First-principles data

HSE gives Cs2F6NNa (Fm-3m) (at 6 GPa) a computed energy band gap of 4.3 eV. vdW-DF-cx predicts that CNbTi (P-3m1) (P-3m1 ordering, 25% unlike pairs) has a computed energy band gap of 0.0 eV. HSE predicts that Fe3Pt12Al (P4/mmm) (+0.75% biaxial strain in the (001) plane) has a computed energy band gap of 0.0 eV. GGA-PBEsol predicts that Cu2CdTiSe4 (Amm2) has a computed energy band gap of 0.0 eV. HSE gives In5Te6 (C2/m) ((010) biaxial strain, ε = -4.5%) a computed energy band gap of 0.0 eV. HSE gives LaPd3B (Pm-3m) a computed energy band gap of 0.0 eV. HSE gives Cu4MgZr (F-43m) a computed energy band gap of 0.0 eV. HSE gives CoH6KZn (P312) (at 5 GPa) a computed energy band gap of 2.8 eV.